When CuAl3P2S2 in P-4m2 is calculated with PET-OMat-S (machine-learned potential), the wavenumber of the lowest-lying optical phonon at the Brillouin zone centre (negative if imaginary) is 78.33 cm-1, the average lattice thermal conductivity at 300 K is 9.090 W/(m·K), the lattice thermal conductivity perpendicular to the c axis at 300 K is 11.07 W/(m·K), the lattice thermal conductivity parallel to c (300 K) is 5.122 W/(m·K) and the directionally averaged lattice thermal conductivity at 300 K without isotope scattering is 9.124 W/(m·K).
When CaLaCoGa in F-43m is calculated with PET-OMat-S (machine-learned potential) (remark: not the ground state), the wavenumber of the lowest-lying optical phonon at the Brillouin zone centre (negative if imaginary) is 69.44 cm-1.
When MAX-phase niobium gallium carbide (+1.5% isotropic strain within the (0001) plane) is calculated with hybrid DFT (HSE06), the wavenumber of the lowest-lying optical phonon at the Brillouin zone centre (negative if imaginary) is 84.90 cm-1.
We ran DFT-PBEsol on Fe3Ni4Ge in P4/mmm (8 GPa) and found that its wavenumber of the lowest-lying optical phonon at the Brillouin zone centre (negative if imaginary) is 147.2 cm-1.